Calculated properties

rhombohedral Al3 Cu1(11-20) surface [R-3m], thickness t = 4.2 Å
functional: HSE06
work function φ: 4.37 eV

Zr3Au [P4/mmm], (110) surface, 4.5 Å film
functional: HSE06
work function φ: 3.98 eV

Co2Si3 [P-3m1], (0001) surface, 9.3 Å film
functional: r2SCAN
remark: doubtful: a missing or small moment may come from starting with too little spin, or none
work function φ: 4.71 eV

La2PtSi2 [C2/m], (010) surface, 6.4 Å film
functional: r2SCAN
work function φ: 3.40 eV

monoclinic Si4 Ti1 W1(001) surface [C2/m], thickness t = 14.1 Å
functional: PBEsol
work function φ: 4.66 eV

tetragonal Co3 Ga2 V1(110) surface [P4/mmm], thickness t = 5.7 Å
functional: r2SCAN
remark: doubtful
work function φ: 4.53 eV

orthorhombic Ba1 Si1(010) surface [Pnma], thickness t = 10.2 Å
functional: MVS
work function φ: 2.58 eV

Ni1 Pt2 Y3, film with its surfaces parallel to the (110) planes, ~12 Å thick ({110} of the parent cubic lattice), outermost Pt replaced by Ir
functional: r2SCAN
work function φ: 3.36 eV

orthorhombic Au1 Ca6 Pt5(001) surface [Immm], thickness t = 14.7 Å
functional: HISS
work function φ: 2.96 eV

tetragonal Ni1 Si1 Zr1(001) surface [I4/mmm], thickness t = 19.4 Å
functional: r2SCAN
work function φ: 2.98 eV

tetragonal Cr1 N5 Nb4(110) surface [I4/m], thickness t = 9.7 Å
functional: r2SCAN
work function φ: 3.39 eV

Al1 Cu1 Mn1 Pt1, film with its surfaces parallel to the (110) planes, approx. thickness 11 Å, In instead of the outermost Al
functional: PBEsol
work function φ: 4.50 eV